With r2SCAN, we obtain for HfTi6Bi (Amm2) an electrons per atom (filled shells, Hf 5d) of 3.2, a band centre from the Fermi level (filled shells, Hf 5d) of -1.39 eV, an electrons per atom (filled shells, Ti 3d) of 2.9, a band centre from the Fermi level (filled shells, Ti 3d) of -1.11 eV, an electrons per atom (filled shells, Bi 6s) of 1.6 and a band centre from the Fermi level (filled shells, Bi 6s) of -11.91 eV.
With r2SCAN, we obtain for K2TlGaO4 (I-4) an electrons per atom (filled shells, Ga 4s) of 0.5, a band centre from the valence band top (filled shells, Ga 4s) of -4.63 eV, an electrons per atom (filled shells, Ga 4p) of 0.8, a band centre from the valence band top (filled shells, Ga 4p) of -2.45 eV, an electrons per atom (filled shells, O 2p) of 5.0 and a band centre from the valence band top (filled shells, O 2p) of -1.44 eV.
Calculations on C4H16Cl6N2Ti (Pnnm) with r2SCAN+rVV10 yield an electrons per atom (filled shells, N 2p) of 3.5, a band centre from the valence band top (filled shells, N 2p) of -6.96 eV, an electrons per atom (filled shells, H 1s) of 0.6, a band centre from the valence band top (filled shells, H 1s) of -5.17 eV, an electrons per atom (filled shells, Ti 3d) of 2.2 and a band centre from the valence band top (filled shells, Ti 3d) of -2.31 eV.
Calculations on ThIrGa (P-62m) with r2SCAN yield an electrons per atom (filled shells, Ga 4s) of 1.1, a band centre from the Fermi level (filled shells, Ga 4s) of -6.50 eV, an electrons per atom (filled shells, Ga 4p) of 2.0 and a band centre from the Fermi level (filled shells, Ga 4p) of -2.84 eV.
Calculations on BaBiO3 (Imma) with r2SCAN yield an electrons per atom (filled shells, O 2p) of 5.1 and a band centre from the Fermi level (filled shells, O 2p) of -3.18 eV.
Calculations on NaPbScF6 (P-31c) with r2SCAN yield an electrons per atom (filled shells, Pb 6s) of 1.9, a band centre from the valence band top (filled shells, Pb 6s) of -4.14 eV, an electrons per atom (filled shells, Pb 6p) of 0.6, a band centre from the valence band top (filled shells, Pb 6p) of -3.30 eV, an electrons per atom (filled shells, Sc 3d) of 1.0 and a band centre from the valence band top (filled shells, Sc 3d) of -3.15 eV.
With r2SCAN+rVV10, we obtain for RbNaCeBr6 (P-31c) an electrons per atom (filled shells, Rb 4p) of 6.0, a band centre from the valence band top (filled shells, Rb 4p) of -8.69 eV, an electrons per atom (filled shells, Ce 5d) of 2.0, an electrons per atom (filled shells, Ce 4f) of 1.0, a band centre from the valence band top (filled shells, Ce 4f) of -0.52 eV and an electrons per atom (filled shells, Br 4p) of 5.4.
Calculations on Mg5Pt4Au (P4/mmm) with r2SCAN yield an electrons per atom (filled shells, Pt 5d) of 9.4, a band centre from the Fermi level (filled shells, Pt 5d) of -3.38 eV, an electrons per atom (filled shells, Au 5d) of 9.8 and a band centre from the Fermi level (filled shells, Au 5d) of -5.11 eV.
With r2SCAN, we obtain for Sc4RuTe (P2_1/m) an electrons per atom (filled shells, Te 5p) of 4.6 and a band centre from the Fermi level (filled shells, Te 5p) of -4.60 eV.
Calculations on Y5Pd6In11 (Cmmm) with r2SCAN yield an electrons per atom (filled shells, In 5p) of 2.2 and a band centre from the Fermi level (filled shells, In 5p) of -3.08 eV.
With r2SCAN, we obtain for NaScIn2F6 (R3m) an electrons per atom (filled shells, F 2p) of 5.6 and a band centre from the valence band top (filled shells, F 2p) of -4.02 eV.
Calculations on PaNpO4 (R-3m) with r2SCAN+U yield an electrons per atom (filled shells, Pa 6d) of 1.5, a band centre from the valence band top (filled shells, Pa 6d) of -6.07 eV, an electrons per atom (filled shells, Pa 5f) of 1.5, a band centre from the valence band top (filled shells, Pa 5f) of -4.41 eV, an electrons per atom (filled shells, Np 6d) of 1.1 and a band centre from the valence band top (filled shells, Np 6d) of -5.43 eV.
Calculations on NbNiRh2 (P4/mmm) with r2SCAN yield an electrons per atom (filled shells, Nb 4d) of 4.1, a band centre from the Fermi level (filled shells, Nb 4d) of -3.48 eV, an electrons per atom (filled shells, Ni 3d) of 8.7, a band centre from the Fermi level (filled shells, Ni 3d) of -2.08 eV, an electrons per atom (filled shells, Rh 4d) of 8.3 and a band centre from the Fermi level (filled shells, Rh 4d) of -3.17 eV.
Calculations on double perovskite Sr2EuSbO6 with r2SCAN yield an electrons per atom (filled shells, Sb 5p) of 1.1, a band centre from the valence band top (filled shells, Sb 5p) of -4.56 eV, an electrons per atom (filled shells, O 2p) of 5.1 and a band centre from the valence band top (filled shells, O 2p) of -2.27 eV.
With r2SCAN, we obtain for LaPd4CuZn2 (R-3m) an electrons per atom (filled shells, Cu 3d) of 9.8, a band centre from the Fermi level (filled shells, Cu 3d) of -2.56 eV, an electrons per atom (filled shells, Zn 3d) of 10 and a band centre from the Fermi level (filled shells, Zn 3d) of -7.33 eV.
With r2SCAN, we obtain for pyrochlore Tm2Ru2O7 an electrons per atom (filled shells, Tm 5d) of 1.1, a band centre from the valence band top (filled shells, Tm 5d) of -4.79 eV, an electrons per atom (filled shells, Ru 4d) of 5.8, a band centre from the valence band top (filled shells, Ru 4d) of -3.65 eV, an electrons per atom (filled shells, O 2p) of 4.9 and a band centre from the valence band top (filled shells, O 2p) of -4.36 eV.
Calculations on Rh2FeIn (P4/mmm) with r2SCAN yield an electrons per atom (filled shells, In 5p) of 2.2 and a band centre from the Fermi level (filled shells, In 5p) of -4.05 eV.
With r2SCAN, we obtain for Ni2RuZnN (P4/mmm) an electrons per atom (filled shells, Ni 3d) of 8.8, a band centre from the Fermi level (filled shells, Ni 3d) of -2.06 eV, an electrons per atom (filled shells, Ru 4d) of 7.3, a band centre from the Fermi level (filled shells, Ru 4d) of -2.98 eV, an electrons per atom (filled shells, Zn 3d) of 10 and a band centre from the Fermi level (filled shells, Zn 3d) of -7.39 eV.
With r2SCAN, we obtain for V6GaP (Pm-3) an electrons per atom (filled shells, P 3p) of 3.8 and a band centre from the Fermi level (filled shells, P 3p) of -4.84 eV.
With r2SCAN, we obtain for PbRe2O8 (P31m) an electrons per atom (filled shells, Pb 6s) of 1.9, a band centre from the valence band top (filled shells, Pb 6s) of -4.51 eV, an electrons per atom (filled shells, Pb 6p) of 0.7, a band centre from the valence band top (filled shells, Pb 6p) of -3.68 eV, an electrons per atom (filled shells, Re 5d) of 3.9 and a band centre from the valence band top (filled shells, Re 5d) of -4.39 eV.
Calculations on Mn2CoB2 (P4/mbm) with r2SCAN yield an electrons per atom (filled shells, Mn 3d) of 5.7, a band centre from the Fermi level (filled shells, Mn 3d) of -2.80 eV, an electrons per atom (filled shells, Co 3d) of 7.7, a band centre from the Fermi level (filled shells, Co 3d) of -2.71 eV, an electrons per atom (filled shells, B 2p) of 2.8 and a band centre from the Fermi level (filled shells, B 2p) of -4.63 eV.
Calculations on La2Pd2Ge3 (Cmcm) with r2SCAN yield an electrons per atom (filled shells, Ge 4s) of 1.4, a band centre from the Fermi level (filled shells, Ge 4s) of -8.66 eV, an electrons per atom (filled shells, Ge 4p) of 2.8 and a band centre from the Fermi level (filled shells, Ge 4p) of -2.82 eV.
With r2SCAN, we obtain for Ca6Mg2O (Fm-3m) an electrons per atom (filled shells, O 2p) of 5.5 and a band centre from the Fermi level (filled shells, O 2p) of -5.14 eV.
Calculations on TiNiIrGa (F-43m) with r2SCAN yield an electrons per atom (filled shells, Ti 3d) of 2.9, a band centre from the valence band top (filled shells, Ti 3d) of -2.85 eV, an electrons per atom (filled shells, Ni 3d) of 8.8, a band centre from the valence band top (filled shells, Ni 3d) of -2.62 eV, an electrons per atom (filled shells, Ir 5d) of 8.0 and a band centre from the valence band top (filled shells, Ir 5d) of -3.61 eV.